Task: estimate the r2SCAN result for HfVPt₆ (P4/mmm, no. 123).
Answer: first-neighbor distance r(Pt–Pt) 2.77 Å, closest V–Pt contact distance 2.77 Å and closest Hf–Pt contact distance 2.80 Å

Task: estimate the r2SCAN result for CsNa₂CuO₂ (I4/mmm, no. 139).
Answer: modulus of elasticity in shear 8.7 GPa, Young's modulus of elasticity 24.4 GPa, Poisson's ratio 0.40, theoretical density 4.30 g/cm3, bulk modulus under hydrostatic loading 41.6 GPa and universal anisotropy index A^U 15

Q: What does r2SCAN give for FeIr3 (Pm-3m)?
A: The Fe 3d orbital occupancy per atom is 6.5, the centroid of the occupied Fe 3d PDOS (E_F = 0) is -3.63 eV, the Ir 5d orbital occupancy per atom is 7.9 and the centroid of the occupied Ir 5d PDOS (E_F = 0) is -3.54 eV.

Q: What does r2SCAN give for CaPdIn₂ (Cmcm, no. 63)?
A: The interband ε_2 at 0.5 eV is 35, the interband ε_2 at 0.75 eV is 33, the interband ε_2 at 1 eV is 27, the interband ε_2 at 1.25 eV is 26, the interband ε_2 at 1.5 eV is 20 and the interband ε_2 at 2 eV is 14.